Simulation summary

| Compound | Space group | Case | Method | Remark | Result | experimental value |
|---|---|---|---|---|---|---|
| HfSnZr2O6S2 | Fmm2 | - | DFT (PBEsol) | - | a-axis lattice constant 7.256 Å; b 7.523 Å; lattice parameter c 12.71 Å | - |
| byströmite (MgSb2O6) | - | (100) face, thickness t = 7.0 Å | DFT (PBEsol) | - | ionisation energy 8.19 eV | - |
| MgO | Fm-3m | (001) surface, 8.4 Å film | PBE+D3 | - | E_vac − E_CBM 1.24 eV | MgO (Fm-3m): electron affinity 1.2 eV |
| TaSnSe4 | P2/m | - | PBE+D3(BJ) | without LO-TO splitting | highest Γ-point phonon frequency 219 1/cm | - |
| hR3-CaSi2 | - | Ga incorporated on the Si sublattice, sublattice concentration 1/32 | DFT (PBE) | - | N(E) within ~0.4 eV of EF 0.197 states/eV per atom | - |
| Hf2GeSiO8 | I-4 | Zr incorporated on the Hf sublattice (site 2 of 2), sublattice concentration 1/4 | DFT (PBEsol) | - | a-axis lattice constant 4.786 Å; lattice parameter c 10.43 Å; average distance from the dopant site to its 8 nearest neighbors 2.191 Å; change in cell volume per atom 0.527 % | - |
| BaMg2Zn2Si3 | P-4m2 | Cs substituting for Ba, 1 in 4 | DFT (PBEsol) | - | N(E) within ~0.4 eV of EF 0.204 states/eV per atom | - |
| (11-20)-oriented Cd2ZnTe3 surface | P3m1 | thickness t = 6.9 Å | DFT-LDA | - | ionisation energy 5.51 eV | - |
| W4SeTe7 | P3m1 | neutral Se-on-Te antisite (site 6 of 7), 36-atom cell | HSE06@PBE | - | computed maximum bandgap in the neighbourhood of the Fermi energy 0.950 eV; computed highest occupied to lowest unoccupied eigenvalue gap 0.950 eV | - |
| rock-salt ZrN | - | - | DFT-LDA | - | N(E) within ~0.4 eV of EF 0.337 states/eV per atom | - |
| AuCuFe2Bi2 | - | (001) thin film, with a thickness of about 8 Å | DFT (PBE) | - | a-axis lattice constant 3.866 Å; mean nearest-neighbor separation 2.697 Å; vertical height h between the lowest and highest atoms 5.168 Å | - |
| W4S3O5 | Cm | freestanding sheet, 1L | PBE+D3(BJ) | - | electron effective mass m* 0.39 m₀ | - |
| tetragonal LaC2 | - | neutral La vacancy, 24-atom supercell | r2SCAN meta-GGA | - | average outward displacement of the defect's nearest neighbors 0.080 Å; maximum atomic displacement in the host lattice 0.097 Å | - |
| SnGe3Se2Te2 | Pm | neutral Sn antisite on the Te site (6-fold site), 32 atoms per supercell, pure elements as reference | r2SCAN meta-GGA | - | defect formation enthalpy ΔHf 1.51 eV | - |
| TaRe | Cmmm | Mn incorporated on the Re sublattice, sublattice concentration 1/16 | PET-OMat-S (machine-learned potential) | - | energy of substitution 0.43 eV | - |
| (11-20)-oriented InScSe3 surface | P6_3/mmc | thickness t = 6.5 Å | PET-OMat-S (machine-learned potential) | - | E_surf 0.34 J/m^2 | - |